Calculated properties

EAM (force field) predicts that cubic Al-Mo compound Al7Mo (Pm-3, no. 200) has a Hill shear modulus of 24.45 GPa, a Young's modulus (Voigt–Reuss–Hill average) of 66.80 GPa, an elastic modulus C11 of 125.2 GPa, an elastic modulus C12 of 62.29 GPa, an elastic modulus C44 of 20.64 GPa and a Poisson's ratio (Voigt–Reuss–Hill average) of 0.366.

MACE-MPA-0 (machine-learned potential) predicts that monoclinic hafnium zirconium vanadium nitride (Hf2Zr3VN6) (C2, no. 5) has a Hill shear modulus of 123.5 GPa, a Young's modulus (Voigt–Reuss–Hill average) of 316.5 GPa, a Poisson's ratio (Voigt–Reuss–Hill average) of 0.282, a polycrystalline longitudinal elastic wave velocity vl of 6.665 km s⁻¹, an isotropic aggregate VS of 3.675 km s⁻¹ and a θD^el of 538.8 K.